First-principles data

Cl/Si(001)-(2×1) (fully covered apart from the reacting sites), band of the Si-Cl stretch of Cl bonded to Si (one mode per cell) at the reacting site after the step SiHCl3(g) → SiHCl2* + Cl* (at the two atoms of one dimer (bare Si and bare Si)), supercell cross-section 2.4 nm²; GGA-PBEsol (remark: not checked against measurements; the product may have lower forms; rough, from few k-points); I_IR per cell (in-plane, x + y): 31 km/mol
GaN, P incorporated on the N sublattice next to a native N interstitial, charge 0, spin 1/2, about Cs symmetry, nucleus: Ga with 4 N at 1.90 to 1.94 Å and 1 P at 2.67 Å, 2.67 Å from the atom with the most spin, mean of 2 alike; r2SCAN on HSE06 geometries; C_Q(⁶⁹Ga): 34.0 MHz; site spin magnetisation (Voronoi-cell integration): 0.010 electrons
(100)-oriented HfF₄ surface, ligand transfer F* + In(CH3)3 → CH3* + InF(CH3)2, which hands CH3 to a top Hf atom (originally bonded to 6 F), 1.52 nm^2 surface supercell; ωB97M-V//r2SCAN+rVV10 (remark: r2SCAN+rVV10 missed its lab check on barriers); activation energy from the adsorbed state: 0.04 eV; energy of the TS referenced to the separated reactants: -1.06 eV; E_a,rev (from the adsorbed products): 0.11 eV
C-site vacancy in the interface region of Al₂O₃ on a 4H-SiC(0001) substrate, within the 4H-SiC layer, 4.0 Å from its Si-polar (0001) face adjoining Al₂O₃ at interface 1, site bonded to 4 Si; HSE (remark: one site in one model); net magnetic moment (spin only) in charge state -1: 1 Bohr magnetons; shortest distance between Si atoms on opposite sides of the vacancy, charge state -1: 2.50 angstrom; Hirshfeld spin moment of the Si atom carrying the most spin, charge state -1: 0.21 Bohr magnetons